DFT results

HSE gives interstitial Ta in monoclinic HfO2 (P21/c) (charge +2, spin 1/2, about C1 symmetry, nucleus: Hf with 7 O at 2.05 to 2.25 Å, 3.83 Å from the atom with the most spin) (remark: hardly checked against measurements for such a metal; the isotropic part lacks core polarization) a principal component of A(¹⁷⁷Hf) with the smallest absolute value of 6.84 MHz, a hafnium-177 hyperfine interaction tensor eigenvalue with the middle absolute value of 7.13 MHz and a largest-magnitude principal value of the ¹⁷⁷Hf hyperfine tensor of 8.22 MHz.
r2SCAN on r2SCAN+rVV10 geometries predicts that an N atom (bonded to 2 C and Ti) of intact adsorbed Ti(NMe2)4 on pristine MgO(100) (θ = 0.71 nm⁻²) has an atoms-in-molecules (AIM) charge on N in the ground state of -1.22 e, a final-state Bader charge of N, including the core-hole charge of -1.19 e and a ΔN$_{Bader}$ of the adsorbate (core-hole state minus ground state, overestimates charge transfer) of 0.17.